DFT results

Ti4SnS8 (space group R-3m) / r²SCAN / ΔH_f -1.38 eV/atom
BaF11Np2 (space group No. 46) / r2SCAN+U / ΔH_f -3.82 eV/atom
AgInSnY (space group No. 47) / r²SCAN / ΔH_f -0.46 eV/atom
BeCl4KLi (space group No. 11) / r²SCAN / ΔH_f -1.95 eV/atom
CsSi (space group No. 218) / r²SCAN / ΔH_f -0.17 eV/atom
Ac3Cr2LiO9 (space group No. 5) / r2SCAN+U / ΔH_f -3.05 eV/atom
Co13Ir2 (space group No. 2) / r²SCAN / ΔH_f 0.02 eV/atom
AcRh2Si (space group No. 63) / r²SCAN / ΔH_f -1.00 eV/atom
Cl4Cs2Mn (space group No. 11) / r2SCAN+U+rVV10 / ΔH_f -2.03 eV/atom; vs measured: Cl4Cs2Mn (phase not stated): formation enthalpy = -333.8 kcal/mol (298 K, solution calorimetry)
C2H8AgClN2O4 (space group No. 14) / r2SCAN+rVV10 / ΔH_f -0.23 eV/atom
C17H15BrO (space group No. 4) / r2SCAN+rVV10 / ΔH_f -0.06 eV/atom
Ir4La2Si3Ta (space group No. 115) / r²SCAN / ΔH_f -1.02 eV/atom